In₂Ni₂La (space group C2/m, no. 12) was studied in r2SCAN meta-GGA, where its permittivity at 633 nm (ε1) equals -0.76 and its permittivity at 633 nm (ε2) equals 16.
Within r2SCAN meta-GGA, Zn₄Hf (space group Imma, no. 74) is found to have a permittivity at 633 nm (ε1) of -3.6 and a permittivity at 633 nm (ε2) of 22.
PtRhW (space group I4mm, no. 107) was studied in r2SCAN meta-GGA, where its permittivity at 633 nm (ε1) equals -16 and its permittivity at 633 nm (ε2) equals 31.
Within r2SCAN meta-GGA, Rh6InGa5 (space group Cmmm) is found to have a permittivity at 633 nm (ε1) of 5.2 and a permittivity at 633 nm (ε2) of 14.
Within r2SCAN meta-GGA, Hf₆Ge₂B (space group P6̄2m, no. 189) is found to have a permittivity at 633 nm (ε1) of 7.8 and a permittivity at 633 nm (ε2) of 28.
Within r2SCAN meta-GGA, In₂MgY₃ (space group P4/mmm, no. 123) is found to have a permittivity at 633 nm (ε1) of -5.1 and a permittivity at 633 nm (ε2) of 24.
Within r2SCAN meta-GGA, Zn₃CoSc₈ (space group P6₃mc, no. 186) is found to have a permittivity at 633 nm (ε1) of -1.2 and a permittivity at 633 nm (ε2) of 18.
Within r2SCAN meta-GGA, MgB (space group R3̄m, no. 166) is found to have a permittivity at 633 nm (ε1) of -12 and a permittivity at 633 nm (ε2) of 7.4.
Within r2SCAN meta-GGA, Cu₅Pd₆Hf (space group Cmmm, no. 65) is found to have a permittivity at 633 nm (ε1) of -1.5 and a permittivity at 633 nm (ε2) of 24.
BiTi₂N (space group P6₃/mmc, no. 194) was studied in r2SCAN meta-GGA, where its permittivity at 633 nm (ε1) equals -4.5 and its permittivity at 633 nm (ε2) equals 18.
Al₈NbY₃ (space group R3m, no. 160) was studied in r2SCAN meta-GGA, where its permittivity at 633 nm (ε1) equals 3.3 and its permittivity at 633 nm (ε2) equals 30.
Ga₆Zr₂Sc (space group P6/mmm, no. 191) was studied in r2SCAN meta-GGA, where its permittivity at 633 nm (ε1) equals 6.0 and its permittivity at 633 nm (ε2) equals 22.
Within r2SCAN meta-GGA, Sc4PdPt2Zn (space group R-3m) is found to have a permittivity at 633 nm (ε1) of -3.6 and a permittivity at 633 nm (ε2) of 5.9.
Within r2SCAN meta-GGA, IrRu₃V₄ (space group Pmmm, no. 47) is found to have a permittivity at 633 nm (ε1) of 5.9 and a permittivity at 633 nm (ε2) of 32.
Within r2SCAN meta-GGA, LaYPt10 (space group Pmmm) is found to have a permittivity at 633 nm (ε1) of -7.3 and a permittivity at 633 nm (ε2) of 24.
Ir₃Zr₇ (space group P6₃mc, no. 186) was studied in r2SCAN meta-GGA, where its permittivity at 633 nm (ε1) equals -3.3 and its permittivity at 633 nm (ε2) equals 24.
Sn₇Mn₈La₂₁C₁₂ (space group Fm3̄m, no. 225) was studied in r2SCAN meta-GGA, where its permittivity at 633 nm (ε1) equals 3.4 and its permittivity at 633 nm (ε2) equals 15.
Within r2SCAN meta-GGA, Cu₃CaS₃ (space group R3̄, no. 148) is found to have a permittivity at 633 nm (ε1) of 4.7 and a permittivity at 633 nm (ε2) of 0.98.
Within r2SCAN meta-GGA, Zn₆Au₂Pt (space group Fmmm, no. 69) is found to have a permittivity at 633 nm (ε1) of -16 and a permittivity at 633 nm (ε2) of 15.
Y3Mg2RhIr2Sn (space group Amm2) was studied in r2SCAN meta-GGA, where its permittivity at 633 nm (ε1) equals -0.62 and its permittivity at 633 nm (ε2) equals 17.
ZnZr₂B₂ (space group Cmmm, no. 65) was studied in r2SCAN meta-GGA, where its permittivity at 633 nm (ε1) equals 9.1 and its permittivity at 633 nm (ε2) equals 17.
Mg3Ag12Ga (space group P4/mmm) was studied in r2SCAN meta-GGA, where its permittivity at 633 nm (ε1) equals -15 and its permittivity at 633 nm (ε2) equals 3.7.
Within r2SCAN meta-GGA, Ag3Mg2SnS6 (space group C2/m) is found to have a permittivity at 633 nm (ε1) of 6.9 and a permittivity at 633 nm (ε2) of 2.1.
NaZn13-type Cu₁₃La was studied in r2SCAN meta-GGA, where its permittivity at 633 nm (ε1) equals -9.5 and its permittivity at 633 nm (ε2) equals 11.
AgPdCa₄ (space group P4/mcc, no. 124) was studied in r2SCAN meta-GGA, where its permittivity at 633 nm (ε1) equals -9.6 and its permittivity at 633 nm (ε2) equals 5.1.
Within r2SCAN meta-GGA, Ga₅Pt₂ (space group C2/c, no. 15) is found to have a permittivity at 633 nm (ε1) of 1.9 and a permittivity at 633 nm (ε2) of 33.
La3Cu4Ge4 (space group Immm) was studied in r2SCAN meta-GGA, where its permittivity at 633 nm (ε1) equals 9.0 and its permittivity at 633 nm (ε2) equals 18.
Within r2SCAN meta-GGA, La2Rh2Sn (space group Immm) is found to have a permittivity at 633 nm (ε1) of 4.7 and a permittivity at 633 nm (ε2) of 19.
Mo₂Ta₅ (space group C2/m, no. 12) was studied in r2SCAN meta-GGA, where its permittivity at 633 nm (ε1) equals -0.41 and its permittivity at 633 nm (ε2) equals 20.
Ga₂Pd₈As (space group C2/m, no. 12) was studied in r2SCAN meta-GGA, where its permittivity at 633 nm (ε1) equals -2.7 and its permittivity at 633 nm (ε2) equals 19.
CaRhGaGe2 (space group I-4m2) was studied in r2SCAN meta-GGA, where its permittivity at 633 nm (ε1) equals 1.7 and its permittivity at 633 nm (ε2) equals 17.
Within r2SCAN meta-GGA, Zn₄Pd₄Sr₃ (space group Immm, no. 71) is found to have a permittivity at 633 nm (ε1) of -7.8 and a permittivity at 633 nm (ε2) of 14.